First-principles data

With r2SCAN, we obtain for the (100) surface of Fe₈Sc₃Ta in P4̄m2, tetragonal a surface energy of 2.33 J m-2. With r2SCAN, we obtain for the (001) surface of CoNi₂Ta in Cmcm, orthorhombic a surface energy of 2.57 J m-2. Calculations on the (100) surface of NiPd4Al in Cmmm with r2SCAN yield a surface energy of 1.73 J m-2. With r²SCAN+rVV10, we obtain for the (0001) surface of Ba2Pt in R-3m a surface energy of 0.27 J m-2. Calculations on the (001) surface of ZnH(OH) in P21 with r²SCAN+rVV10 yield a surface energy of 0.57 J m-2. Calculations on the (001) surface of Br₁₈Cs₆GaPb₅ in P1̄, triclinic with r²SCAN+rVV10 yield a surface energy of 0.24 J m-2. With r2SCAN, we obtain for the (202̄1) surface of AlCu₃Ho₃Si₂ in P6̄2m, hexagonal a surface energy of 1.42 J m-2. With r2SCAN, we obtain for the (111) surface of AuZr in P4mm, tetragonal a surface energy of 1.54 J m-2. Calculations on the (100) surface of F₅Ga₂H₂N in C2, monoclinic with r2SCAN yield a surface energy of 0.69 J m-2. With r2SCAN, we obtain for the (101̄0) surface of Co₃GaLu₂ in P6₃/mmc, hexagonal a surface energy of 1.69 J m-2. With r²SCAN+rVV10, we obtain for the (01-12) surface of AgRhS2 in R-3m a surface energy of 0.79 J m-2. With r2SCAN, we obtain for the (101̄1) surface of NiAs-type PtSb in P6₃/mmc, hexagonal a surface energy of 0.70 J m-2. With r2SCAN, we obtain for the (0001) surface of Ga₇Hf₁₀ in P3̄1m, trigonal a surface energy of 1.92 J m-2. Calculations on the (331) surface of Au₈Hf₇In₈Sc in F4̄3m, cubic with r2SCAN yield a surface energy of 1.69 J m-2. With r2SCAN, we obtain for the (112) surface of Fe7Al in I4/mmm a surface energy of 2.44 J m-2. With r2SCAN, we obtain for the (001) surface of divanadium phosphide in Pnma, orthorhombic a surface energy of 2.32 J m-2. Calculations on the (102) surface of Ca₇LaO₃₂SbW₇ in P4̄, tetragonal with r2SCAN yield a surface energy of 0.80 J m-2. With r2SCAN, we obtain for the (01-15) surface of InGaO3 in R-3 a surface energy of 1.39 J m-2. Calculations on the (111̄) surface of B₇F₆₄FeSb₈ in Cm, monoclinic with r²SCAN+rVV10 yield a surface energy of 0.14 J m-2. Calculations on the (202̄5) surface of Ga₃VZn₃ in R3̄m, rhombohedral with r2SCAN yield a surface energy of 1.21 J m-2. With r2SCAN, we obtain for the (101̄1) surface of CoGaZn₃ in R3̄m, rhombohedral (spin-restricted) (remark: may be polar) a surface energy of 1.45 J m-2. With r2SCAN, we obtain for the (101) surface of ordered Cs₀.₅Rb₀.₅F in Pnma, orthorhombic a surface energy of 0.27 J m-2. Calculations on the (120) surface of Nb₃O₁₀Ru₂ in Pna2₁, orthorhombic with r2SCAN yield a surface energy of 1.47 J m-2. With r2SCAN, we obtain for the (001) surface of Li₈MgNi in P4mm, tetragonal a surface energy of 0.42 J m-2. Calculations on the (103) surface of Ga₃Re₂ in I4/mmm, tetragonal with r²SCAN+rVV10 (remark: perhaps lowered by a distortion) yield a surface energy of 1.60 J m-2. With r2SCAN, we obtain for the (011) surface of LiNiSn in Pmmn, orthorhombic (spin-restricted) a surface energy of 0.65 J m-2. With r²SCAN+rVV10, we obtain for the (100) surface of Mg2CdS3 in Cmc21 (another cut) a surface energy of 0.73 J m-2. With r2SCAN, we obtain for the (211) surface of Ca₂Ga₂LaO₈Y in Pmc2₁, orthorhombic a surface energy of 1.14 J m-2. Calculations on the (010) surface of TaPt2 in Pnma with r2SCAN yield a surface energy of 2.28 J m-2. Calculations on the (100) surface of Ac₃CSn in Pm3̄m, cubic with r²SCAN+rVV10 yield a surface energy of 0.71 J m-2. With r²SCAN+rVV10, we obtain for the (112̄0) surface of Na₃S₂Se in P321, trigonal a surface energy of 0.38 J m-2. Calculations on the (211) surface of TiAs2 in I4/mcm with r2SCAN yield a surface energy of 1.03 J m-2.